According to DFT-PBEsol, the (10-10) surface plane of MgScPtSi (space group #186) (11.2 Å thick film) has a density of states within about 0.2 eV of the Fermi energy of 0.377 states/eV per atom.
According to DFT (r2SCAN), the (001) surface of CrSi (space group P213) (4.5 Å film) (remark: doubtful) has a density of states within about 0.2 eV of the Fermi energy of 0.466 states/eV per atom.
At the revPBE level, Fe2Ni (space group #164) shows a density of states within about 0.2 eV of the Fermi energy of 1.200 states/eV per atom, a ⟨vF⟩ of 2.676 10⁵ m/s, a spin polarization around the Fermi energy of -58.85 % and a highest spin magnetic moment among all atomic sites of 2.474 μB.
According to DFT-PBE, the (100) surface plane of Ag (space group #12) (7.3 Å thick film) has a density of states within about 0.2 eV of the Fermi energy of 0.321 states/eV per atom.
According to DFT-PBEsol, the (110) surface plane of MnZn (space group #221) (6.2 Å thick film) has a density of states within about 0.2 eV of the Fermi energy of 0.857 states/eV per atom, a spin polarization around the Fermi energy of -54.69 % and a highest spin magnetic moment among all atomic sites of 3.366 μB.
According to r2SCAN+rVV10, Ti2CTe2 (space group I4/mmm) has a density of states within about 0.2 eV of the Fermi energy of 0.650 states/eV per atom.
According to DFT-PBEsol, CrFe4 (space group #12) has a density of states within about 0.2 eV of the Fermi energy of 0.947 states/eV per atom, a spin polarization around the Fermi energy of 27.03 % and a highest spin magnetic moment among all atomic sites of 2.125 μB.
According to DFT-PBEsol, the (111) surface plane of beta-La (11.8 Å thick film) has a density of states within about 0.2 eV of the Fermi energy of 1.721 states/eV per atom.